Simulation summary

Formula & Space group & System & Method & Result \\
\hline
TaMo7 & Immm & (010) surface & DFT-r2SCAN & specific surface energy 3.04 J/m^2 \\
orthorhombic Mo$_{9}$Se$_{11}$ & - & - & DFT-r2SCAN & mass per unit volume 6.45 g/cc; signed distance to the hull of all other phases (positive above) 60 meV atom⁻¹; cohesive energy per atom 4.48 eV atom⁻¹; total DOS at the Fermi energy 0.55 per eV per atom \\